Calculated properties

We ran DD-PBE0 on HSE06 geometries on the C_{O}-Ta_{Hf} complex in monoclinic HfO2 (charge +2, spin 1/2, on the O site with 3 Hf at a mean 2.08 Å, about C1 symmetry, nucleus: Hf with 6 O at 2.06 to 2.24 Å and 1 C at 2.28 Å, 2.28 Å from the atom with the most spin) (remark: hardly checked against measurements for such a metal; the isotropic part lacks core polarization) and found that its A_iso(¹⁷⁷Hf) is -13.1 MHz and its ¹⁷⁷Hf dipolar HFC A_dip (A∥ = A_iso + 2A_dip) is 0.90 MHz.